Computed values

| Compound | Space group | System | Theory | Ground-state Bader charge of Hf [e] | Shift in the QTAIM atomic charge of Hf from its value in the defect-free crystal [e] |
|---|---|---|---|---|---|
| monoclinic HfO2 | P21/c | C on O's site next to Ta on Hf's site, charge -1, on the O site with 4 Hf at 2.14 to 2.25 Å, atom: Hf with 6 O at 2.06 to 2.28 Å and 1 C at 2.17 Å, 2.2 Å from the defect | r2SCAN | 2.53 | -0.12 |